DFT results

At the r²SCAN level, a Ga atom (bonded to 5 O at 1.88 to 2.00 Å) in amorphous InGaZnO₄ with a low mass density of 5.53 g cm⁻³ (defect-free, quenched sample 3) (remark: such values missed their lab check; a learned potential made the glass; the sign means little, as η is near 1) shows a C_Q(⁷¹Ga) of -10.4 MHz and an asymmetry η_Q of the quadrupole coupling tensor of 0.97.